Computed values

Q: What does BEEF-vdW on rescaled rev-vdW-DF2 geometries give for an interstitial O atom just below the stepped (10$\bar{1}$5) surface of ruthenium (14.8 O/nm² adlayer (15 per cell), weakest-bound atom placed in its most stable position at most 2.15 Å beneath the surface, all others adsorbed) (remark: the same calculation in rev-vdW-DF2 missed its lab check on pure metals)?
A: The energy with respect to surface-adsorbed O is 1.48 eV.

Q: What does rev-vdW-DF2 give for subsurface interstitial O under the Al/Ru-terminated RuAl(110) surface (the most weakly bound atom of an adsorbed layer of 10.5 O atoms/nm² (8 per cell), with the others left on the surface, most stable site up to 2.15 Å deep) (remark: this method missed its lab check on pure metals)?
A: The energy with respect to surface-adsorbed O is 0.74 eV.

Q: What does rev-vdW-DF2 give for Ru/Si-terminated CsCl-type RuSi(110) slab with O in a subsurface interstitial position (9.6 O/nm² adlayer (7 per cell), weakest-bound atom placed in its most stable position at most 2.15 Å beneath the surface, all others adsorbed) (remark: this method missed its lab check on pure metals; the layer reconstructs the surface, and other reconstructions may be lower; a whole plane shifted sideways, so it may depend on the slab's size; metastable, as a structure with another adatom moved lies lower; reference state: metastable, as a structure with another adatom moved lies lower)?
A: The energy with respect to surface-adsorbed O is 0.88 eV.

Q: What does rev-vdW-DF2 give for O in a subsurface interstitial site below the Al-terminated (110) face of TiAl in the γ phase (indices of the four-atom cell, the most weakly bound atom of an adsorbed layer of 10.2 O atoms/nm² (7 per cell), with the others left on the surface, most stable site 2.15 to 5 Å deep) (remark: this method missed its lab check on pure metals)?
A: The energy with respect to surface-adsorbed O is 0.58 eV.